tetragonal PtRh2Ru (space group #139), (100) face, slab thickness = 3.8 Å by HISS+SOC -> work function 5.19 eV
tetragonal GeIrMg (space group #129), (100) face, slab thickness = 8.2 Å by HSE12 -> work function 4.33 eV
cubic Fe2RhTi (space group #216), (110) face, slab thickness = 6.2 Å by vdW-DF (remark: doubtful) -> work function 4.29 eV
trigonal AlGa2Pt2 (space group #164), (10-10) face, slab thickness = 11.0 Å by r²SCAN+SOC -> work function 4.86 eV
hexagonal ScTi2Zn6 (space group #191), (10-10) face, slab thickness = 19.1 Å by rev-vdW-DF2 -> work function 4.57 eV
hexagonal Ge2Pd3SiTi3 (space group #189), (10-10) face, slab thickness = 22.6 Å by HSE06 -> work function 3.63 eV
IrCuO4 (space group I41md), (110) surface, 8.8 Å film by r2SCAN -> work function 6.73 eV
monoclinic Hg2ORb4 (space group #12), (110) face, slab thickness = 12.3 Å by LDA -> work function 2.02 eV
HfAgZn (space group P4/nmm), (100) surface, 7.8 Å film by r2SCAN -> work function 3.83 eV
rhombohedral CoW (space group #166), (11-20) face, slab thickness = 4.0 Å by optB88-vdW -> work function 3.73 eV
Ti2Ge (space group P-62m), (10-10) surface, 6.0 Å film by HSE06 -> work function 4.03 eV
tetragonal As2BaCrCu (space group #119), (100) face, slab thickness = 4.1 Å by WC -> work function 4.09 eV
trigonal Ge2MgSrZn2 (space group #164), (11-20) face, slab thickness = 4.3 Å by r2SCAN -> work function 3.92 eV
Fe3Pt2Ni (space group C2/m), (010) surface, 7.9 Å film by HSE12s -> work function 4.18 eV
hexagonal Ge6HfNi6 (space group #191), (10-11) face, slab thickness = 11.4 Å by vdW-DF-cx -> work function 4.65 eV
orthorhombic IrRu5Ti6 (space group #71), (001) face, slab thickness = 12.9 Å by MS-PBEl -> work function 4.44 eV
PtNi4Cu4 (space group I4/mmm), (100) surface, 7.6 Å film by r2SCAN (remark: doubtful) -> work function 4.23 eV
rhombohedral HfInSe2 (space group #160), (11-20) face, slab thickness = 5.4 Å by PBEsol -> work function 4.14 eV
tetragonal AgIn4 (space group #87), (110) face, slab thickness = 14.6 Å by r2SCAN (remark: doubtful: the cells may differ in a second way, such as a distortion that only some of them made, so their differences needn't come from the stated change) -> work function 4.08 eV
In3Sb2 (space group P-3m1), (10-10) surface, 17.0 Å film by r²SCAN+SOC -> work function 4.18 eV
cubic GaIrRhZn (space group #216), (110) face, slab thickness = 4.2 Å by rev-vdW-DF2 -> work function 5.11 eV
tetragonal La2Sb (space group #129), (101) face, slab thickness = 16.4 Å by mBEEF -> work function 2.47 eV
rhombohedral AlBa2Pd6Sb (space group #166), (11-20) face, slab thickness = 10.3 Å by r2SCAN (remark: doubtful: the cell's symmetry or starting geometry may have kept it from a lower structure) -> work function 3.95 eV
tetragonal Al3CuRu2 (space group #123), (101) face, slab thickness = 11.4 Å by r2SCAN -> work function 3.90 eV